DFT results

Crystal & Space group & Case & Functional & Result \\
\hline
barium arsenide (Ba$_3$As$_2$) & P$\bar{3}$m1, #164 & - & WC & highest zone-centre vibration of the computed cell 139.0 cm⁻¹ \\
sodium copper carbide (NaCuC$_2$) & P4/mmm, #123 & +2% biaxial strain in the (110) plane & r2SCAN & lowest optical phonon at the zone centre (negative if imaginary) 98.04 cm⁻¹ \\
copper indium aluminum selenide (Cu$_2$InAlSe$_4$) & I$\bar{4}$, #82 & -0.75% biaxial strain in the (001) plane & SevenNet-l3i5+D3(BJ) (machine-learned potential) & energy relative to the unstrained cell 0.488 meV/atom; mean in-plane stress, positive in tension -0.463 GPa \\
CaRhN & P42/mmc & - & HISS & bulk modulus 114 GPa \\
TaTiN2 & Pmn21 & on the lattice of TaWN2 & HSE06 & density of states within about 0.2 eV of the Fermi level 0.365 states/eV per atom \\
Hf2C & P-31m & on the lattice of Nb2C & r2SCAN & mean distance to the nearest neighbour 2.191 Å; mean distance from the Hf site to its 3 nearest neighbours 2.192 Å \\
Cs$_2$HfCl$_2$I$_4$ & C2/m, #12 & - & r2SCAN & mean electronic relative permittivity 3.474; long-wavelength refractive index (mean over directions) 1.864 \\
Ga$_5$P$_4$Sb & R3m, #160 & - & PET-MAD-S 1.6 (machine-learned potential) & energy of formation -0.42 eV per atom \\